Calculated properties

[DD-RSH-CAM] ferroelectric orthorhombic zirconium(IV) oxide, arsenic at an interstitial site (remark: the guest may have taken a host atom's site; this charge state isn't settled): d_min(As–Zr), q = -5 = 2.49 angstrom
[CCSD(T)//ωB97X-D3(BJ)] gaseous TiCl3(NSi2H6), name: trichloro(disilylamido)titanium (remark: not checked against measurements): vertical ionization energy = 10.39 eV, EA_v = 1.74 eV